{"compound": "Mo₃ReS₈", "space_group": "P-6m2, No. 187", "method": "r2SCAN", "magnetic moment [μB/atom]": 0.07}
{"compound": "TaNb3As2P2", "space_group": "Pmm2", "system": "-1.2% uniaxial strain along [001]", "method": "r2SCAN", "electronic density of states near the Fermi level (within about 0.2 eV) [states/eV per atom]": 0.153, "elastic strain energy [meV per atom]": 1.581, "longitudinal stress in uniaxial tension (+) or compression (−) [GPa]": -2.456}